Computed values

## H-terminated GaN(0001) apart from the reaction site, reaction NH2* + H* → NH* + H2(g) (elimination from an adsorbed fragment; the group's H leaves with the other site's H) at two neighbouring top atoms (Ga-NH2 and Ga-H), H on three top atoms in four, 1.05 nm² cell
RPBE//r2SCAN+rVV10 results
remark: not checked against measurements; the surface rearranged as it relaxed
energy of reaction to the separated products: 1.06 eV
reaction energy to the adsorbed products, before desorption: 1.10 eV
desorption energy of the gas-phase product: -0.04 eV

## hexagonal SrPtAs (P63/mmc), r2SCAN structure
LAK results
ballistic conductance per unit area across the (0001) plane: 0.150 ×10¹⁵ S/m²
ballistic conductance per unit area across the (10-10) plane: 0.594 ×10¹⁵ S/m²
ballistic conductance per unit area across the (11-20) plane: 0.615 ×10¹⁵ S/m²
ballistic conductance per unit area across the (10-11) plane: 0.554 ×10¹⁵ S/m²

## cubic Si (Fd-3m), 90° Shockley partial dislocation, Burgers vector 1/6⟨112⟩, line along ⟨110⟩, glide plane (111), core structure: glide set, with the double-period reconstruction, dipole array with cores 19 Å apart
HSE06 on r2SCAN geometries results
remark: this method missed its lab check; may be wrong, to judge by measurements
highest occupied level relative to the bulk VBM (bulk band gap 1.15 eV): 0.09 eV
lowest unoccupied state above the bulk valence band maximum, for a bulk band gap of 1.15 eV: 0.97 eV

## CH3CH(CH3)NC(CH3)(O)NC(CH3)CH3 on the (0001) surface of cobalt
rev-vdW-DF2 results
shortest O-Co distance (adsorbate O, surface Co): 1.92 angstrom
shortest N-Co distance (adsorbate N, surface Co): 2.00 angstrom
longest intra-adsorbate C-C bond length: 1.54 angstrom
longest C-N bond length in the adsorbate: 1.49 angstrom
C–O bond distance in the adsorbate: 1.45 angstrom

## reaction SiH2(OH)-SiH3 + F⁻ (Si-Si cleavage, aqueous, Si cluster model), 3 further explicit waters, etchant at 1 mol/L, associative path
DLPNO-CCSD(T)/CBS//B3LYP-D4 plus ωB97M-V/SMD solvation results
remark: this method missed its lab check; the change with temperature is unreliable
lg(k/s⁻¹) per bond from Eyring theory at 80 °C and c(etchant) = 1 mol/L: 2.8

## β-Si3N4 (P63/m), Nb on Si's site, net spin 0 μB at charge -3 and 1 μB at charge -4, in a metastable form at charge -3
DD-r2SCAN results
remark: one charge is never the lowest (negative U); an unsure charge correction; such values missed their lab check
vertical emission energy for recombination of a conduction band electron with the defect in charge state -3: 0.68 eV
vertical absorption energy for exciting an electron from the defect at charge -4 to the conduction band: 2.26 eV
E_em^vert (h⁺ capture, initial q = -4): 4.70 eV
vertical photoionisation energy for hole release from charge state -3: 6.27 eV

## a-InGaZnO4 (cooling rate 3 K/ps), Zn atom (bonded to 4 O; 3.79 Å from the defect) at an O vacancy (charge +2; the missing O was bonded to 3 Ga; nearest metals Ga at 1.7 Å, Ga at 2.1 Å, Ga at 2.7 Å, Ga at 2.7 Å and In at 3.3 Å)
r2SCAN meta-GGA results
remark: not checked against measurements; a learned potential made the glass; includes a lasting rearrangement of the glass; without the cell's charged background, about 0.2 eV higher per unit of positive charge; with the core hole its sign may differ
initial-state Zn 1s core-level shift (CLS) from the mean Zn binding energy in the defect-free film: -0.12 eV
initial-state zinc 1s core-electron binding energy minus that of the same atom without the defect: 0.07 eV

## gas-phase dissociative ionization e⁻ + HfCp2Cl2 → HfCpCl2⁺ + Cp + 2 e⁻
B2GP-PLYP-D3(BJ)//ωB97X-D3(BJ) results
remark: not checked against measurements
thermochemical threshold E_th(0 K): 10.89 eV